Compound	Space group	Method	Bulk modulus [GPa]
orthorhombic CaS2 (calcium disulphide)	Immm	HSE06 hybrid DFT	48